{"compound": "Sc₂GeSe", "space_group": "R3̄m, No. 166", "method": "r2SCAN+rVV10", "remark": "the crystal is unstable", "energy released on O₂ uptake [eV per molecule]": 10.83}